Calculated properties

Formula & Symmetry & Method & ΔEf [eV atom⁻¹] \\
\hline
B2 TiRe & - & r²SCAN & -0.43 \\
TaRuP & Pnma & r²SCAN & -0.85 \\